Calculated properties

1. triclinic ZnTaVO<sub>6</sub> (space group P1), (001)-plane biaxial strain: +3%: PBEsol+DMFT largest lasting moment of a d shell in the paramagnet 0.031 μB, largest instantaneous moment of a d shell 1.479 μB
2. cubic copper(II) sulphide (space group F-43m): PBEsol+DMFT largest lasting moment of a d shell in the paramagnet 0.014 μB, largest instantaneous moment of a d shell 0.420 μB, mass enhancement of the quasiparticles 1.006
3. trigonal Hf<sub>2</sub>Ti<sub>3</sub>MoN<sub>6</sub> (space group P-3m1): PBEsol+DMFT largest lasting moment of a d shell in the paramagnet 0.200 μB, largest instantaneous moment of a d shell 1.674 μB, mass enhancement of the quasiparticles 1.168
4. tetragonal NiPtAl<sub>2</sub> (space group P4/mmm): PBEsol+DMFT largest lasting moment of a d shell in the paramagnet 0.070 μB, largest instantaneous moment of a d shell 0.948 μB, mass enhancement of the quasiparticles 1.131
5. trigonal TiPtS<sub>2</sub>Se<sub>2</sub> (space group P-3m1), at 6 GPa: PBEsol+DMFT largest lasting moment of a d shell in the paramagnet 0.077 μB, largest instantaneous moment of a d shell 1.491 μB, mass enhancement of the quasiparticles 1.079
6. cubic TaNiSi (space group F-43m), (001)-plane biaxial strain: -1%: PBEsol+DMFT largest lasting moment of a d shell in the paramagnet 0.037 μB, largest instantaneous moment of a d shell 1.033 μB, mass enhancement of the quasiparticles 1.054
7. Mn2CoGe (space group F-43m), +1.5% shear strain between [110] and [001]: PBEsol+DMFT largest lasting moment of a d shell in the paramagnet 3.320 μB, largest instantaneous moment of a d shell 3.524 μB
8. AuPd2Sn (space group P4/mmm): PBEsol+DMFT largest lasting moment of a d shell in the paramagnet 0.018 μB, largest instantaneous moment of a d shell 0.663 μB, mass enhancement of the quasiparticles 1.020